Computed values

LAK with a full core hole on r2SCAN geometries run on non-crystalline In-Ga oxide of metal composition In:Ga = 1:5, O atom (neighbours Ga at 1.89 Å (which has 4 O), Ga at 1.92 Å (4 O), In at 2.25 Å (5 O), In at 2.53 Å (5 O); 2.51 Å from the defect) at an O vacancy (charge +2; the missing O was bonded to 1 In and 3 Ga; nearest metals In at 2.0 Å, Ga at 2.2 Å, Ga at 2.4 Å, Ga at 2.8 Å and Ga at 3.3 Å) (remark: such values missed their lab check; a learned potential made the glass; includes a lasting rearrangement of the glass) finished: change in oxygen K-edge X-ray absorption onset energy from that of the same atom without the defect = 0.14 eV, O K-edge XAS centroid shift vs. the same atom in the defect-free structure = -0.30 eV
r2SCAN with half a core hole run on amorphous oxide with a metal composition of In:Ga:Zn = 1:4:1, O atom (of a hydroxyl; neighbours Ga at 2.08 Å (which has 5 O), In at 2.18 Å (5 O), In at 2.38 Å (6 O); H at 0.989 Å; 0.99 Å from the defect) at interstitial H (charge +1; as a hydroxyl; nearest metals Ga at 2.4 Å, Zn at 2.5 Å, In at 2.6 Å, In at 2.8 Å and Zn at 3.4 Å) (remark: such values missed their lab check; a learned potential made the glass) finished: change in oxygen K-edge X-ray absorption onset energy from that of the same atom without the defect = 2.12 eV, O K-edge XAS centroid shift vs. the same atom in the defect-free structure = 1.26 eV
r2SCAN with half a core hole run on non-crystalline Ga-Zn oxide of metal composition Ga:Zn = 1:2, O atom (neighbours Ga at 1.85 Å (which has 4 O), Ga at 1.91 Å (3 O), Zn at 1.94 Å (4 O); 3.21 Å from the defect) at an O vacancy (charge 0; the missing O was bonded to 3 Ga; nearest metals Ga at 1.4 Å, Ga at 1.7 Å, Ga at 2.4 Å, Zn at 3.4 Å and Zn at 3.7 Å) (remark: such values missed their lab check; a learned potential made the glass; includes a lasting rearrangement of the glass) finished: change in oxygen K-edge X-ray absorption onset energy from that of the same atom without the defect = -0.27 eV, O K-edge XAS centroid shift vs. the same atom in the defect-free structure = 0.01 eV
LAK with a full core hole on r2SCAN geometries run on non-crystalline Ga-Zn oxide of metal composition Ga:Zn = 1:1, O atom (neighbours Ga at 1.86 Å (which has 4 O), Ga at 1.88 Å (4 O), Zn at 2.04 Å (4 O); 3.5 Å from the defect) at an O vacancy (charge 0; the missing O was bonded to 2 Ga and 1 Zn; nearest metals Ga at 1.2 Å, Ga at 1.7 Å, Zn at 2.7 Å, Ga at 3.1 Å and Zn at 3.3 Å) (remark: such values missed their lab check; a learned potential made the glass) finished: change in oxygen K-edge X-ray absorption onset energy from that of the same atom without the defect = -0.64 eV, O K-edge XAS centroid shift vs. the same atom in the defect-free structure = -0.04 eV
r2SCAN with half a core hole run on amorphous oxide with a metal composition of In:Ga:Zn = 1:2:1, O atom (of a hydroxyl; neighbours Ga at 1.88 Å (which has 4 O), In at 2.21 Å (6 O); H at 1.000 Å; 1.0 Å from the defect) at interstitial H (charge +1; as a hydroxyl; nearest metals Ga at 2.3 Å, In at 2.6 Å, Ga at 2.8 Å, Ga at 2.8 Å and Ga at 2.9 Å) (remark: such values missed their lab check; a learned potential made the glass) finished: change in oxygen K-edge X-ray absorption onset energy from that of the same atom without the defect = 2.08 eV, O K-edge XAS centroid shift vs. the same atom in the defect-free structure = 1.65 eV
r2SCAN with half a core hole run on amorphous In-Ga oxide (In:Ga = 3:1), O atom (of those within 4 Å) whose 1s level changes most at an O vacancy (charge 0) (remark: such values missed their lab check; a learned potential made the glass; some sites may ionize in a larger cell; some sites aren't minima in HSE06; some sites include a lasting rearrangement of the glass) finished: O K-edge XAS onset shift vs. the same atom without the defect (mean of the 10 sites with 2 In and 1 Ga nearest neighbors) = -0.37 eV, O K-edge XAS onset shift vs. the same atom without the defect (mean of the 3 sites with 2 In and 2 Ga nearest neighbors) = -0.71 eV, O K-edge XAS onset shift vs. the same atom without the defect (mean of the 3 sites with 3 In and 1 Ga nearest neighbors) = -0.23 eV, ΔE_onset(O K-edge), defect minus pristine at the same atom, mean of 5 sites bonded to 4 In = -0.52 eV, O K-edge XAS onset shift vs. the same atom without the defect (mean of the 3 sites with 1 In and 2 Ga nearest neighbors) = -0.21 eV
LAK with a full core hole on r2SCAN geometries run on amorphous oxide with a metal composition of In:Ga:Zn = 3:2:1, O atom (of a hydroxyl; neighbours Ga at 1.95 Å (which has 4 O), In at 2.20 Å (5 O), In at 2.35 Å (6 O); H at 0.990 Å; 0.99 Å from the defect) at interstitial H (charge +1; as a hydroxyl; nearest metals Ga at 2.4 Å, In at 2.5 Å, In at 2.8 Å, In at 2.9 Å and In at 3.0 Å) (remark: such values missed their lab check; a learned potential made the glass) finished: change in oxygen K-edge X-ray absorption onset energy from that of the same atom without the defect = 2.11 eV, O K-edge XAS centroid shift vs. the same atom in the defect-free structure = 1.06 eV
r2SCAN with a full core hole run on non-crystalline In-Zn oxide of metal composition In:Zn = 1:1, O atom (neighbours Zn at 2.02 Å (which has 5 O), In at 2.17 Å (5 O), In at 2.18 Å (5 O), Zn at 2.29 Å (4 O); 2.66 Å from the defect) at an O vacancy (charge 0; the missing O was bonded to 2 In and 2 Zn; nearest metals In at 1.7 Å, In at 2.0 Å, Zn at 2.1 Å, Zn at 2.5 Å and In at 3.6 Å) (remark: such values missed their lab check; a learned potential made the glass) finished: change in oxygen K-edge X-ray absorption onset energy from that of the same atom without the defect = -0.06 eV, O K-edge XAS centroid shift vs. the same atom in the defect-free structure = -0.18 eV
r2SCAN with a full core hole run on amorphous In-Ga-Zn oxide (In:Ga:Zn = 2:1:1), O atom (neighbours Ga at 1.88 Å (which has 4 O), Ga at 2.01 Å (4 O), Zn at 2.07 Å (4 O), In at 2.24 Å (5 O); 2.52 Å from the defect) at an O vacancy (charge +2; the missing O was bonded to 2 Ga and 1 Zn; nearest metals Ga at 1.8 Å, Zn at 1.9 Å, Ga at 2.7 Å, Ga at 2.7 Å and Ga at 3.4 Å) (remark: such values missed their lab check; a learned potential made the glass) finished: change in oxygen K-edge X-ray absorption onset energy from that of the same atom without the defect = 0.51 eV, O K-edge XAS centroid shift vs. the same atom in the defect-free structure = -0.43 eV
r2SCAN with a full core hole run on non-crystalline In-Zn oxide of metal composition In:Zn = 1:2, O atom (neighbours Zn at 1.94 Å (which has 4 O), Zn at 1.97 Å (3 O), Zn at 2.07 Å (4 O), Zn at 2.17 Å (5 O); 2.73 Å from the defect) at an O vacancy (charge +2; the missing O was bonded to 1 In and 3 Zn; nearest metals Zn at 2.0 Å, Zn at 2.2 Å, In at 2.4 Å, Zn at 2.7 Å and Zn at 3.3 Å) (remark: such values missed their lab check; a learned potential made the glass; includes a lasting rearrangement of the glass) finished: change in oxygen K-edge X-ray absorption onset energy from that of the same atom without the defect = -0.27 eV, O K-edge XAS centroid shift vs. the same atom in the defect-free structure = 0.11 eV